## LiAgHgSnS<sub>3</sub>Te (space group #8)
r²SCAN results
remark: doubtful
hole conductivity effective mass (directional harmonic mean): 0.647 m_0

## TiSn3O8 (space group Immm), +2% biaxial strain in the (001) plane
DD-PBE0 results
theoretical direct band gap: 3.532 eV

## B5NAs2Sb2 (space group R3m)
MACE-MPA-0 (machine-learned potential) results
remark: without LO-TO splitting
highest optical phonon frequency at Γ: 850 1/cm

## TiVCSi (space group #164), -1.6% uniaxial strain along [0001]
LDA results
DOS near E<sub>F</sub> (about ±0.2 eV): 0.446 states/eV per atom

## NiCu<sub>10</sub>Al<sub>3</sub> (space group #156), at 8 GPa
r²SCAN results
lattice parameter a: 2.580 angstrom
lattice constant c: 28.05 angstrom
density: 7.963 g/cm^3
mean NN distance: 2.489 angstrom
smallest first-neighbour distance of copper: 2.455 angstrom
maximum first-shell Cu–neighbour separation r<sub>max</sub>: 2.580 angstrom

## Ge2HfCl7F (space group Cm)
LDA results
theoretical direct band gap: 2.845 eV

## rhombohedral Sn2Hg2SSeTe2 (space group No. 160)
PET-OMat-S (machine-learned potential) results
frequency of the lowest Γ-point optical mode (negative values denote imaginary frequencies): -41.23 1/cm

## Bi<sub>3</sub>Se<sub>4</sub> (space group #166), at 1.5 GPa
r2SCAN+D3(BJ) results
DOS near E<sub>F</sub> (about ±0.2 eV): 0.386 states/eV per atom

## Zr<sub>2</sub>Co<sub>2</sub>Au (space group #71)
PBEsol results
net magnetic moment μ: 0.0 Bohr magnetons per atom

## Pd<sub>2</sub>CuIn (space group #225)
HSE06 results
DOS near E<sub>F</sub> (about ±0.2 eV): 0.317 states/eV per atom
Fermi velocity averaged over the Fermi surface: 10.24 10⁵ m/s

## Rh<sub>5</sub>PtNi<sub>4</sub> (space group #156), -2.4% uniaxial strain along [0001]
HSE12 results
theoretical band gap: 0.0 eV

## KPdF<sub>6</sub> (space group #166), -1.2% uniaxial strain along [1-100]
MACE-MPA-0 (machine-learned potential) results
volume: 18 Å³ per atom